First-principles data

compound  system  method  remark  result
W(CO)6(ads) on a-SiO2, OH site density 4.1 /nm²  molecular adsorbate, areal density 0.69 nm⁻²  rev-vdW-DF2//r2SCAN+rVV10  the same calculation in r2SCAN+rVV10 missed its lab check; one small patch, and a learned potential made the glass; the surface is metastable, as it has a lower form  binding energy to the surface (negative if bound) -0.65 eV
TiCl4 adsorbed on α-Al2O3(0001) fluorinated to 5.1 terminal (μ1) F and 5.1 bridging F per nm²  molecular adsorbate, areal density 0.73 nm⁻²  HSE06-D3//r2SCAN+rVV10  not checked against measurements  binding energy to the surface (negative if bound) -0.92 eV
Si(100)-(2×1) with one H on each dimer atom and adsorbed ZrCl4  molecular adsorbate, areal density 0.85 nm⁻²  HSE06-D3//r2SCAN+rVV10  not checked against measurements  binding energy to the surface (negative if bound) -0.71 eV
O-precovered Mo(110) (8.0 O per nm²) with adsorbed MoOBr3  surface cell area 1.12 nm²  RPBE//rev-vdW-DF2  the same calculation in rev-vdW-DF2 missed its lab check on clean surfaces; the layer rearranges into a higher form than its reference, and a lower one may exist  ΔE_ads (negative for stable adsorption) -1.63 eV; change in adsorption energy relative to the clean surface (positive = weaker binding) 2.06 eV
Ta(NtBu)(NEt2)3 adsorbed on fluorinated monoclinic HfO2(-111), with 18.3 F per nm²  coverage 0.57 per nm², intact  r2SCAN+rVV10  not checked against measurements; the surface is metastable, as it has a lower form; a bond of the surface opens  binding energy to the surface (negative if bound) -1.71 eV
CF2 adsorption on clean Ia-3 Y2O3(111)  molecular adsorbate, areal density 0.52 nm⁻²  HSE06-D3//r2SCAN+rVV10  not checked against measurements; at best metastable, as a reacted form is lower in r2SCAN+rVV10  binding energy to the surface (negative if bound) -2.29 eV
O3(ad) on a Ru(0001) slab preloaded with 1.9 C5H4Et groups per nm²  surface cell area 1.59 nm²  r2SCAN+rVV10//rev-vdW-DF2  the same calculation in rev-vdW-DF2 missed its lab check on clean surfaces; includes a transfer of charge that depends on the cell, and is probably overstated; an adsorbed state may be short-lived; only a state on top of the layer, and a chemisorbed one may have been missed; it may split as it lands  ΔE_ads (negative for stable adsorption) -1.25 eV